Computed values

Q: What does LDA (VWN) give for Cd4SSeTe2 (space group P-42m) (shear strain of +6.75% between the [001] and [100] directions) (remark: doubtful: the gap is so narrow that the bands may be crossed or inverted)?
A: The calculated smallest direct gap is 0.137 eV.